First-principles data

## 2H-copper(I) gallium oxide
GW (G₀W₀@PBE) results
theoretical band gap Eg: 2.10 eV
measured: CuGaO2 (phase not stated): optical gap = 3.6 eV (direct absorption edge, at F and L points)

## orthorhombic RuPd₂Ni₃Si₃ in Amm2, biaxial ε∥ = +1.5%, (001) plane
PBEsol results
length of lattice vector a: 3.670 Å
unit-cell parameter b: 10.16 Å
length of lattice vector c: 5.967 Å
density: 8.569 g cm⁻³
average nearest-neighbor distance: 2.324 Å
min. Si–1NN distance: 2.252 Å

## monoclinic GaTaSe₄ in P2/m
PBEsol results
electronic DOS in a window of about ±0.2 eV centered on the Fermi energy: 0.309 states/eV per atom

## orthorhombic TlAl in Cmmm
r2SCAN results
remark: doubtful: it includes the strain energy of another functional's geometry
E_f: 0.39 eV atom⁻¹

## orthorhombic SrLuCuS₃ in Cmcm, biaxial ε∥ = +1.5%, (001) plane
PET-OMAD-S (machine-learned potential) results
E_strained − E_unstrained: 3.744 meV atom⁻¹
average in-plane stress (σxx + σyy)/2 (tensile > 0): 1.925 GPa

## orthorhombic Co₂PtNi in Cmmm
PBEsol results
net magnetic moment μ: 1.11 Bohr magnetons per atom

## orthorhombic PbSnCl₆ in Pmma
LDA results
remark: doubtful: it includes the strain energy of another functional's geometry
E_f: -0.91 eV atom⁻¹

## orthorhombic BeS₂ in Cccm, biaxial ε∥ = +1.5%, (001) plane
PBEsol results
remark: doubtful
average high-frequency dielectric constant: 7.587
n∞ (orientational average): 2.754

## Y2CdZrO6 in P21/c, -1.5% uniaxial strain along [100]
LDA results
theoretical lowest direct band-gap energy E_dir: 2.022 eV

## rhombohedral HfNbO₄ in R3̄m
PBE results
volume: 10.7 A^3/atom

## AlB2-type titanium diboride in P6/mmm
LDA results
B0: 280 GPa
measured: bulk modulus = 237 GPa

## cubic SnSi in F4̄3m, ordering with Pmm2 symmetry, 100% of pairs unlike
PET-OMat-S (machine-learned potential) results
volume: 28.0 A^3/atom

## orthorhombic ZrTi₇Si₈ in Amm2
AM05 results
remark: doubtful: it includes the strain energy of another functional's geometry
E_f: -0.63 eV atom⁻¹

## B-type yttrium sesquioxide
MACE-MPA-0 (machine-learned potential) results
E_f: -3.66 eV atom⁻¹
measured: Y2O3 (Ia-3): formation enthalpy = -1905.3 kJ/mol (298 K)

## rhombohedral SnSiGe₂ in R3m, biaxial ε∥ = -1%, (101̄0) plane
PW91 results
electronic DOS in a window of about ±0.2 eV centered on the Fermi energy: 0.035 states/eV per atom

## monoclinic Ta₅TiC₆ in C2/m, biaxial ε∥ = +3%, (001) plane
r2SCAN results
length of lattice vector a: 16.82 Å
unit-cell parameter b: 3.244 Å
length of lattice vector c: 5.373 Å
density: 12.38 g cm⁻³
average nearest-neighbor distance: 2.244 Å
min. Ti–1NN distance: 2.244 Å

## monoclinic Sb₂STe₂ in Cm, under 3 GPa
r²SCAN+D3(BJ) results
length of lattice vector a: 14.51 Å
unit-cell parameter b: 4.046 Å
length of lattice vector c: 9.460 Å
density: 6.361 g cm⁻³
average nearest-neighbor distance: 2.709 Å
min. Sb–1NN distance: 2.469 Å

## orthorhombic RhPtO₄ in Pmmm, biaxial ε∥ = -2.4%, (001) plane
PBE results
length of lattice vector a: 3.091 Å
unit-cell parameter b: 6.290 Å
length of lattice vector c: 6.549 Å
density: 9.440 g cm⁻³
average nearest-neighbor distance: 1.961 Å
min. Rh–1NN distance: 1.928 Å

## cubic K₂CuLaCl₆ in Fm3̄m, under 4 GPa
PBEsol+D3(BJ) results
theoretical lowest direct band-gap energy E_dir: 2.747 eV

## trigonal Mg₂ZnO₃ in P3̄m1, biaxial ε∥ = +2%, (0001) plane
LDA results
length of lattice vector a: 3.022 Å
length of lattice vector c: 7.141 Å
density: 4.762 g cm⁻³
average nearest-neighbor distance: 2.104 Å
min. O–1NN distance: 2.095 Å
distance from O to its farthest first-shell neighbor: 2.129 Å

## Heusler MnCo₂Si in Fm3̄m
PBE results
electronic DOS in a window of about ±0.2 eV centered on the Fermi energy: 0.316 states/eV per atom
mean Fermi speed: 4.999 10⁵ m/s
electron spin polarization in an energy window around EF: 99.86 %
maximum site-projected spin moment: 2.902 μ_B
measured: ordered moment = 3.6 μB (L21, for Mn)

## NiAgIn in P3m1, -1% uniaxial strain along [1-100]
PBE results
electronic DOS in a window of about ±0.2 eV centered on the Fermi energy: 0.493 states/eV per atom

## Y2CdSe4 in Fd-3m
LDA results
electron effective mass m*: 0.13 m_0

## tetragonal Ba₂ScTaO₆ in P4/mmm
SevenNet-0 (machine-learned potential) results
Voigt–Reuss–Hill shear modulus: 87.02 GPa
isotropic Young's modulus in the Voigt–Reuss–Hill (VRH) scheme: 216.2 GPa
single-crystal elastic constant C11: 284.5 GPa
single-crystal elastic constant C12: 86.48 GPa
single-crystal elastic constant C13: 77.42 GPa
single-crystal elastic constant C33: 216.6 GPa